RPA, on RPBE's structures run on cubic VPd6Au in Fm-3m, (111)-oriented surface, sites: 2 finished: hydrogen adsorption energy in the random phase approximation = -0.61 eV, RPA adsorption energy of CO = -1.32 eV, atomic hydrogen adsorption energy minus CO adsorption energy within the random-phase approximation (RPA) = 0.71 eV
r²SCAN+U run on NaVSi2O6 in C2/c finished: site magnetic moment (max.) = 1.52 μ_B, magnetic polarization J = 0.00 T, magnetic energy difference ΔE = E_other − EFM (lowest-energy other order) = -7 meV per magnetic atom
DFT-PBEsol run on Co5Ga6 in Immm finished: density = 8.83 g/cm^3, decomposition energy ΔEd (compound minus competing phases) = 5 meV per atom, DOS at EF = 0.49 per eV per atom
the study of a defect (r²SCAN, against HSE06's band edges) run on Be2Si2AsP3 in C2, interstitial Ga finished: defect formation energy at mid-gap under the most favorable growth conditions = 3.69 eV, interstitial E_f at EF = Eg/2 (elemental chemical potential) = 3.37 eV
r²SCAN+rVV10 run on A15 Ta3Sn, (100)-oriented surface finished: work function = 4.11 eV
a hydrogen-like model (on r²SCAN's band mass) run on YSc5N6 in C2/m, Hf on Y's site (remark: a hydrogen-like estimate) finished: donor level below the CBM (HSE06) = 0.00 eV, distance of the deepest charge transition level from the closer band edge, calculated with HSE06 = 0.00 eV
r²SCAN+rVV10 run on Sc5O2 in C2/m finished: atomic volume = 16.9 A^3/atom
DFT-r2SCAN run on orthorhombic Na2VO3 in Pnma finished: surface oxygen vacancy formation energy = 5.27 eV
DFT (LDA) run on tetragonal BaTi2As2O in P4/mmm finished: compression modulus = 92 GPa
DFT-HSE06 run on Zn3BeO4 in I-42m, neutral O vacancy finished: M_tot(with vacancy) − M_tot(pristine) = 0.00 μ_B
the study of doping limits (r²SCAN, against HSE06's band edges) run on tetragonal CdBeS2 in I-42d finished: n-type doping limit below the conduction band minimum = 0.428 eV, p-type dopability limit above the valence band edge = -0.13 eV
r²SCAN+U+rVV10 run on trigonal Ni7CrO16 in P-3m1 finished: compression modulus = 83 GPa
DFT-r2SCAN run on rhombohedral CuInAl4S8 in R3m, (01-15)-oriented surface (remark: may be polar) finished: E_surf = 0.58 J m⁻²
r²SCAN+rVV10 run on rhombohedral (CS2)(S12) in R-3m, (10-11)-oriented surface finished: E_surf = 0.14 J m⁻²
r²SCAN+D4 run on monoclinic AgHgBr3 in P21/m finished: formation energy from the elements = -0.47 eV atom⁻¹
r²SCANh run on tetragonal Be8HgCd7Ge16P32 in I-4 finished: net spin moment = 0.00 μB/atom
r²SCAN+U+rVV10 run on 2H-AgGaO2, (11-20)-oriented surface finished: E_surf = 1.35 J m⁻²
DFT-r2SCAN run on trigonal RbK2TbV2O8 in P-3m1, (0001)-oriented surface finished: E_surf = 0.40 J m⁻²
DFT-r2SCAN run on CeMoN2 in Pnma (remark: −2.43 eV and −2.07 eV on other faces) finished: OH adsorption energy (r2SCAN) = -2.035 eV
DFT-r2SCAN run on orthorhombic CaW15Rh48 in Fmm2 finished: calculated energy gap = 0.00 eV
DFT (LDA) run on tetragonal Nb3S2 in I4/mmm finished: compression modulus = 117 GPa
DFT-r2SCAN run on orthorhombic CsNdZnSe3 in Cmcm (remark: 4f levels left out) finished: calculated energy gap = 2.46 eV
DFT-r2SCAN run on orthorhombic Sc2ZrN2 in Immm, (103)-oriented surface finished: work function = 2.78 eV
r²SCAN+rVV10 run on orthorhombic CsAgSe4 in P212121, (014)-oriented surface finished: E_surf = 0.30 J m⁻²